Simulation summary

Calculations on Ca2CoIrN2 (space group Pmmm, No. 47) with r2SCAN meta-GGA yield a mean Bader basin volume V_Bader of Ca of 12.6 Å³, a mean Bader basin volume V_Bader of Co of 18.0 Å³, a mean Bader basin volume V_Bader of Ir of 24.9 Å³ and a mean Bader basin volume V_Bader of N of 13.2 Å³.
With r2SCAN meta-GGA, we obtain for Ca2AgWO6 (space group P1, No. 1) a mean Bader basin volume V_Bader of Ag of 15.8 Å³, a mean Bader basin volume V_Bader of Ca of 12.1 Å³, a mean Bader basin volume V_Bader of W of 8.8 Å³ and a mean Bader basin volume V_Bader of O of 13.8 Å³.
Calculations on CaAg5In (space group I-4m2, No. 119) with r2SCAN meta-GGA yield a mean Bader basin volume V_Bader of Ca of 14.6 Å³, a mean Bader basin volume V_Bader of Ag of 21.4 Å³ and a mean Bader basin volume V_Bader of In of 19.6 Å³.
With r2SCAN meta-GGA, we obtain for Ca2Pd3PtSb4 (space group P-4m2, No. 115) a mean Bader basin volume V_Bader of Ca of 15.2 Å³, a mean Bader basin volume V_Bader of Pd of 22.8 Å³, a mean Bader basin volume V_Bader of Pt of 25.2 Å³ and a mean Bader basin volume V_Bader of Sb of 25.6 Å³.
With r2SCAN meta-GGA, we obtain for Ti5Fe4Ga (space group P4/mmm) a mean Bader basin volume V_Bader of Ti of 10.4 Å³, a mean Bader basin volume V_Bader of Fe of 17.1 Å³ and a mean Bader basin volume V_Bader of Ga of 19.0 Å³.
Calculations on PuCl6 (space group R-3, No. 148) with r2SCAN+rVV10 yield a mean Bader basin volume V_Bader of Pu of 15.9 Å³ and a mean Bader basin volume V_Bader of Cl of 29.9 Å³.
With r2SCAN+rVV10, we obtain for FrI2F (space group P4/mmm, No. 123) a mean Bader basin volume V_Bader of Fr of 40.6 Å³, a mean Bader basin volume V_Bader of I of 46.4 Å³ and a mean Bader basin volume V_Bader of F of 15.1 Å³.
With r2SCAN meta-GGA, we obtain for Zr2Ni2GaBi (space group I-42d, No. 122) a mean Bader basin volume V_Bader of Zr of 15.1 Å³, a mean Bader basin volume V_Bader of Ni of 17.2 Å³, a mean Bader basin volume V_Bader of Ga of 19.5 Å³ and a mean Bader basin volume V_Bader of Bi of 27.4 Å³.
With r2SCAN meta-GGA, we obtain for alpha-sodium azide a mean Bader basin volume V_Bader of Na of 8.6 Å³ and a mean Bader basin volume V_Bader of N of 15.8 Å³.
Calculations on Ca2Ag12Al5 (space group R-3m) with r2SCAN meta-GGA yield a mean Bader basin volume V_Bader of Ca of 15.1 Å³, a mean Bader basin volume V_Bader of Ag of 21.7 Å³ and a mean Bader basin volume V_Bader of Al of 13.0 Å³.
Calculations on RbNa2NbO4 (space group I-42m, No. 121) with r2SCAN meta-GGA yield a mean Bader basin volume V_Bader of Rb of 25.1 Å³, a mean Bader basin volume V_Bader of Na of 9.3 Å³, a mean Bader basin volume V_Bader of Nb of 11.8 Å³ and a mean Bader basin volume V_Bader of O of 19.6 Å³.
With r2SCAN+rVV10, we obtain for NaInGeS4 (space group Cmcm, No. 63) a mean Bader basin volume V_Bader of Na of 9.1 Å³, a mean Bader basin volume V_Bader of In of 19.0 Å³, a mean Bader basin volume V_Bader of Ge of 12.8 Å³ and a mean Bader basin volume V_Bader of S of 31.4 Å³.
With r2SCAN meta-GGA, we obtain for W4Pt5Cu (space group P4/mmm) a mean Bader basin volume V_Bader of W of 13.5 Å³, a mean Bader basin volume V_Bader of Pt of 16.9 Å³ and a mean Bader basin volume V_Bader of Cu of 10.7 Å³.
Calculations on Sc5Au4Al (space group P4/mmm, No. 123) with r2SCAN meta-GGA yield a mean Bader basin volume V_Bader of Sc of 11.3 Å³, a mean Bader basin volume V_Bader of Au of 28.0 Å³ and a mean Bader basin volume V_Bader of Al of 25.4 Å³.
Calculations on LaNiAuAl5 (space group Imm2, No. 44) with r2SCAN meta-GGA yield a mean Bader basin volume V_Bader of La of 22.6 Å³, a mean Bader basin volume V_Bader of Ni of 28.2 Å³, a mean Bader basin volume V_Bader of Au of 35.4 Å³ and a mean Bader basin volume V_Bader of Al of 11.8 Å³.
With r2SCAN meta-GGA, we obtain for K2CaZn2O4 (space group C2/m, No. 12) a mean Bader basin volume V_Bader of K of 19.6 Å³, a mean Bader basin volume V_Bader of Ca of 11.5 Å³, a mean Bader basin volume V_Bader of Zn of 10.7 Å³ and a mean Bader basin volume V_Bader of O of 16.5 Å³.
Calculations on RbCdScSe3 (space group P2_1/m, No. 11) with r2SCAN+rVV10 yield a mean Bader basin volume V_Bader of Rb of 28.4 Å³, a mean Bader basin volume V_Bader of Cd of 19.3 Å³, a mean Bader basin volume V_Bader of Sc of 11.2 Å³ and a mean Bader basin volume V_Bader of Se of 36.3 Å³.
Calculations on Ba2YGaTe5 (space group Cmc21) with r2SCAN+rVV10 yield a mean Bader basin volume V_Bader of Ba of 28.3 Å³, a mean Bader basin volume V_Bader of Y of 16.6 Å³, a mean Bader basin volume V_Bader of Ga of 18.1 Å³ and a mean Bader basin volume V_Bader of Te of 45.4 Å³.
With r2SCAN meta-GGA, we obtain for CaTlH (space group P4/nmm) a mean Bader basin volume V_Bader of Ca of 14.5 Å³, a mean Bader basin volume V_Bader of Tl of 35.2 Å³ and a mean Bader basin volume V_Bader of H of 11.6 Å³.
Calculations on K3Rh(C2O4)2Cl2·4H2O (space group C2/m, No. 12) with r2SCAN meta-GGA yield a mean Bader basin volume V_Bader of K of 20.0 Å³, a mean Bader basin volume V_Bader of Rh of 12.7 Å³, a mean Bader basin volume V_Bader of H of 2.3 Å³, a mean Bader basin volume V_Bader of C of 5.0 Å³, a mean Bader basin volume V_Bader of O of 16.9 Å³ and a mean Bader basin volume V_Bader of Cl of 29.0 Å³.
With r2SCAN+rVV10, we obtain for C12H26O2 (space group P2_1/c, No. 14) a mean Bader basin volume V_Bader of C of 7.9 Å³, a mean Bader basin volume V_Bader of H of 6.0 Å³ and a mean Bader basin volume V_Bader of O of 16.4 Å³.
With r2SCAN+U, we obtain for Ca2NiRhO6 (space group P2_1/c, No. 14) a mean Bader basin volume V_Bader of Ca of 11.1 Å³, a mean Bader basin volume V_Bader of Ni of 8.2 Å³, a mean Bader basin volume V_Bader of Rh of 9.6 Å³ and a mean Bader basin volume V_Bader of O of 12.0 Å³.
With r2SCAN+rVV10, we obtain for MgI2·H2O (space group Pnma, No. 62) a mean Bader basin volume V_Bader of Mg of 6.1 Å³, a mean Bader basin volume V_Bader of O of 19.5 Å³, a mean Bader basin volume V_Bader of H of 2.4 Å³ and a mean Bader basin volume V_Bader of I of 48.5 Å³.
With r2SCAN meta-GGA, we obtain for SrNiCu2 (space group R-3m, No. 166) a mean Bader basin volume V_Bader of Sr of 20.8 Å³, a mean Bader basin volume V_Bader of Ni of 19.3 Å³ and a mean Bader basin volume V_Bader of Cu of 18.1 Å³.
Calculations on Na3Tb2ScTe6 (space group C2/m, No. 12) with r2SCAN+rVV10 yield a mean Bader basin volume V_Bader of Na of 10.0 Å³, a mean Bader basin volume V_Bader of Tb of 18.1 Å³, a mean Bader basin volume V_Bader of Sc of 12.1 Å³ and a mean Bader basin volume V_Bader of Te of 47.5 Å³.
Calculations on KMoSbO5 (space group P2_1/c, No. 14) with r2SCAN meta-GGA yield a mean Bader basin volume V_Bader of K of 19.5 Å³, a mean Bader basin volume V_Bader of Mo of 11.4 Å³, a mean Bader basin volume V_Bader of Sb of 22.4 Å³ and a mean Bader basin volume V_Bader of O of 17.6 Å³.
With r2SCAN+rVV10, we obtain for Rb4TlBr6 (space group P4/mnc, No. 128) a mean Bader basin volume V_Bader of Rb of 27.8 Å³, a mean Bader basin volume V_Bader of Tl of 25.6 Å³ and a mean Bader basin volume V_Bader of Br of 40.3 Å³.
With r2SCAN meta-GGA, we obtain for Ca8Mg2Al (space group Imm2) a mean Bader basin volume V_Bader of Ca of 21.1 Å³, a mean Bader basin volume V_Bader of Mg of 77.1 Å³ and a mean Bader basin volume V_Bader of Al of 69.0 Å³.
With r2SCAN+rVV10, we obtain for Al2Sn2Se5 (space group C2/m) a mean Bader basin volume V_Bader of Al of 6.8 Å³, a mean Bader basin volume V_Bader of Sn of 26.1 Å³ and a mean Bader basin volume V_Bader of Se of 38.5 Å³.
Calculations on Ta4Nb3Zn (space group P4/mmm) with r2SCAN meta-GGA yield a mean Bader basin volume V_Bader of Ta of 18.3 Å³, a mean Bader basin volume V_Bader of Nb of 17.1 Å³ and a mean Bader basin volume V_Bader of Zn of 15.4 Å³.
Calculations on Na2CuP2O7 (space group C2/c) with r2SCAN+U yield a mean Bader basin volume V_Bader of Na of 8.4 Å³, a mean Bader basin volume V_Bader of Cu of 13.6 Å³, a mean Bader basin volume V_Bader of P of 2.8 Å³ and a mean Bader basin volume V_Bader of O of 16.6 Å³.
Calculations on CrRhPt4 (space group Fddd, No. 70) with r2SCAN meta-GGA yield a mean Bader basin volume V_Bader of Cr of 9.5 Å³, a mean Bader basin volume V_Bader of Rh of 13.9 Å³ and a mean Bader basin volume V_Bader of Pt of 16.2 Å³.